Compound, System, Method, Remark, Result
gas-phase dissociative electron attachment e⁻ + Ni(allyl)(hfac) → Ni(allyl)⁻ + hfac, hfac: hexafluoroacetylacetonato, B2GP-PLYP-D3(BJ)//ωB97X-D3(BJ), not checked against measurements, thermochemical threshold at 0 K 4.41 eV
cubic aluminium antimonide, substitutional Sr on the Al site (SrAl), HSE06, not checked against measurements, no-phonon line energy for electron trapping by the defect in charge state 0 1.19 eV; relaxation energy for electron capture in charge state 0 0.40 eV; mean energy of the phonons coupled to electron capture by a center of charge 0 18 meV; configuration-coordinate crossing-point barrier for electron capture by the 0 charge state 0.40 eV; PL peak position for radiative electron capture by the 0 charge state 0.79 eV; full width at half maximum of the emission band at 300 K for electron capture at charge 0 0.35 eV